We ran DFT (r2SCAN) on Y3AgZn2 in #164 and found that its ρ_calc is 6.058 g/cm3, its mean NN distance is 3.077 angstrom, its lattice parameter a is 5.072 angstrom, its lattice parameter c is 6.219 angstrom and its average nearest-neighbor distance at the 8-coordinate Ag site is 3.114 angstrom. When AuNi2Zn in #119 is calculated with DFT (r2SCAN), the ρ_calc is 12.32 g/cm3, the mean NN distance is 2.612 angstrom, the lattice parameter a is 3.754 angstrom, the lattice parameter c is 7.266 angstrom and the average nearest-neighbor distance at the 12-coordinate Ni site is 2.626 angstrom. We ran hybrid DFT (HSE06) on Ba3PbZr2O9 in #164 and found that its ρ_calc is 6.996 g/cm3, its mean NN distance is 2.267 angstrom, its lattice parameter a is 5.958 angstrom, its lattice parameter c is 7.300 angstrom and its average nearest-neighbor distance at the 6-coordinate Pb site is 2.145 angstrom. In the lab, AlAsO4 (trigonal, P3121) shows a density of 3.25 g/cm³ (298 K). When AlAsO4 in I41/amd is calculated with DFT (r2SCAN), the ρ_calc is 4.682 g/cm3, the mean NN distance is 1.716 angstrom, the lattice parameter a is 6.156 angstrom, the lattice parameter c is 6.212 angstrom and the average nearest-neighbor distance around Al (CN = 4) is 1.882 angstrom. We ran DFT-PBEsol on MgCd2Zn2Se5 in #44 and found that its ρ_calc is 5.081 g/cm3, its mean NN distance is 2.528 angstrom, its lattice parameter a is 4.135 angstrom, its b is 4.139 angstrom, its lattice parameter c is 29.58 angstrom and its average nearest-neighbor distance at the 4-coordinate Se site is 2.545 angstrom. As measured, CaNb2O6 (fersmite, Pbcn) has a density of 4.79 g/cm³ (natural mineral, about 6 wt% rare-earth oxides and 2 wt% TiO2). When CaNb2O6 in C2/m is calculated with DFT (r2SCAN), the ρ_calc is 4.301 g/cm3, the mean NN distance is 1.915 angstrom, the lattice parameter a is 9.997 angstrom, the b is 3.816 angstrom, the lattice parameter c is 7.240 angstrom and the lattice angle β of the conventional cell is 115.9 degrees. We ran DFT (r2SCAN) on Mo2AuC in #160 and found that its ρ_calc is 12.03 g/cm3, its mean NN distance is 2.294 angstrom, its lattice parameter a is 3.048 angstrom, its lattice parameter c is 20.63 angstrom and its average nearest-neighbor distance at the 3-coordinate Mo site is 2.098 angstrom. We ran DFT (r2SCAN) on SrPtGe2 in R-3m and found that its ρ_calc is 8.136 g/cm3, its mean NN distance is 2.720 angstrom, its lattice parameter a is 4.229 angstrom, its lattice parameter c is 16.91 angstrom and its average nearest-neighbor distance at the 6-coordinate Pt site is 2.572 angstrom.